First-principles data

| Crystal | Space group | Case | Method | Remark | Substitution energy [eV] |
|---|---|---|---|---|---|
| SrCuNiAs2 | I-4m2 | Bi substituting for As, 1 in 10 | PBE+rVV10L | doubtful: it includes the strain energy of another functional's geometry | 0.93 |